compound & space group & system & functional & remark & result \\
\hline
Cs2MoNaF6 & Fm-3m & - & DFT-HSE06 & - & calculated E$_{gap}$ 4.53 eV \\
Hf2ZrS6 & - & sheet, -0.75% biaxial strain in its plane & DFT-PBEsol & - & hole conductivity effective mass (directional harmonic mean) 0.235 m_e; E$_{strained}$ − E$_{unstrained}$ 1.502 meV per atom; average in-plane stress (tensile positive) -0.753 N/m \\
NbVO$_5$ & Pmn2$_1$ & -3% axial strain in the [010] direction & DFT-PBE & - & atomic volume 13.2 A^3/atom \\
InGaPSb & Pmm2 & +1% (001) biaxial strain & DFT-PBEsol & without LO-TO splitting & maximum zone-center phonon frequency (no LO-TO splitting) 296 cm⁻¹ \\
BaGaGeH & P3m1 & +1.5% (11$\bar{2}$0) biaxial strain & DFT-PBE & doubtful & average distance from each atom to its closest neighbor 2.177 Å; shortest bond length from Ga to its first coordination sphere 1.757 Å; distance from Ga to its farthest first-shell neighbor 1.757 Å \\
Pd$_4$GeSi$_3$ & Pm & - & DFT-PBE & - & electronic DOS in a window of about ±0.2 eV centered on the Fermi energy 0.296 states/eV per atom \\
In$_3$Ga$_3$Al$_2$N$_8$ & Cm & - & PET-MAD-S 1.6 (machine-learned potential) & - & atomic volume 12.6 A^3/atom \\
HfZr$_3$CN$_3$ & R3m & +2.4% (0001) biaxial strain & DFT-r2SCAN & - & electronic DOS in a window of about ±0.2 eV centered on the Fermi energy 0.308 states/eV per atom; E$_{strained}$ − E$_{unstrained}$ 21.47 meV per atom; half-trace of the in-plane stress tensor (compression negative) 11.47 GPa \\
Ba2InCrO5 & Ima2 & - & PBE+U & - & largest local magnetic moment (spin contribution) 2.790 μ_B \\
NaInSTe & I212121 & - & DFT-PBEsol & - & calculated density 4.045 g/cm³; average distance from each atom to its closest neighbor 2.631 Å; lattice parameter a 6.646 Å; b lattice parameter 7.012 Å; unit-cell parameter c 10.48 Å; ⟨d⟩ from the Na site to its 4 NNs 2.943 Å \\
pyrochlore silver tantalate & - & +2.4% (110) biaxial strain & DFT-r2SCAN & - & half-trace of the in-plane stress tensor (compression negative) 6.123 GPa \\
NbAs (niobium monoarsenide) & I4$_1$md & - & PET-MAD-S 1.6 (machine-learned potential) & - & min. optical phonon freq. at Γ (imag. as negative) 146.7 cm⁻¹ \\
HfN (hafnium(III) nitride) & P6$_3$/mmc & +1% (0001) biaxial strain, out-of-plane dimension fixed & DFT-PBEsol & doubtful & Fermi-surface average of v$_F$ 4.808 10⁵ m/s \\
CuBr$_2$ (copper dibromide) & P$\bar{3}$m1 & - & vdW-DF2 & - & min. optical phonon freq. at Γ (imag. as negative) 47.22 cm⁻¹ \\
GaIn$_3$P$_4$ & Cm & - & PET-MAD-S 1.6 (machine-learned potential) & - & ΔH$_f$ -0.39 eV atom⁻¹ \\
TiIrO3 & R3c & at 5 GPa & DFT-r2SCAN & - & electronic DOS in a window of about ±0.2 eV centered on the Fermi energy 0.507 states/eV per atom; spin polarization P close to the Fermi level 97.45 %; largest local magnetic moment (spin contribution) 0.611 μ_B \\
WHfO$_4$ & Cmmm & - & r2SCAN+rVV10 & - & electronic DOS in a window of about ±0.2 eV centered on the Fermi energy 0.754 states/eV per atom \\
SnSi$_4$C$_5$ & P3m1 & +0.75% (0001) biaxial strain & GFN1-xTB (tight binding) & - & atomic volume 11.8 A^3/atom \\
SnSeS & - & two-dimensional crystal, under an in-plane biaxial strain of +0.75% & r2SCAN+D3(BJ)-ATM & - & calculated E$_{gap}$ 1.25 eV \\
Ir$_2$Pd$_3$ & Immm & - & DFT-PBEsol & - & electronic DOS in a window of about ±0.2 eV centered on the Fermi energy 1.337 states/eV per atom \\
SnGeTe$_2$ & Pmn2$_1$ & - & optB88-vdW & - & atomic volume 32.6 A^3/atom \\
TiVSi2 & Pmm2 & - & WC & - & electronic DOS in a window of about ±0.4 eV centered on the Fermi energy 0.701 states/eV per atom \\
PAs & R3m & - & DFT-PBEsol & doubtful: it relaxed to a cell whose proportions differ from the given one's by over 8% & electronic DOS in a window of about ±0.2 eV centered on the Fermi energy 0.080 states/eV per atom \\
TiSnS$_4$ & P3m1 & in the unit cell of ZrSnS$_4$ & DFT-PBE & - & calculated E$_{gap}$ 0.48 eV \\
rutile (titanium(IV) oxide) & - & -1.6% axial strain in the [001] direction & PET-OMat-S (machine-learned potential) & - & E$_{strained}$ − E$_{unstrained}$ 3.155 meV per atom; axial stress under uniaxial loading (tensile positive) -6.019 GPa \\
NbW2MoSi8 & Cmmm & +3% biaxial strain in the (100) plane & DFT-PBEsol & - & E$_{strained}$ − E$_{unstrained}$ 38.40 meV per atom; half-trace of the in-plane stress tensor (compression negative) 14.22 GPa \\
MgHgTe2 & P3m1 & - & r2SCAN+D4 & - & incompressibility 40 GPa \\
Co2IrSi6 & P-3m1 & - & DFT-PBEsol & - & ΔH$_f$ -0.56 eV atom⁻¹ \\
WIr3O8 & Cmmm & - & DFT-r2SCAN & - & electronic DOS in a window of about ±0.4 eV centered on the Fermi energy 0.409 states/eV per atom \\
ScAlN$_2$ & P4/mmm & in the unit cell of ScGaN$_2$ & DFT-PBE & - & C33 260.4 GPa; C44 182.2 GPa \\
CsLiCdF4 & P4/mmm & on the lattice of CsLiZnF4 & rVV10 & - & calculated E$_{gap}$ 2.86 eV \\
BaSrTi$_2$O$_6$ (BST 50/50) & Pm & external pressure of 6 GPa & DFT-PBEsol & doubtful: the cell may not be fully relaxed & hole conductivity effective mass (directional harmonic mean) 1.123 m_e \\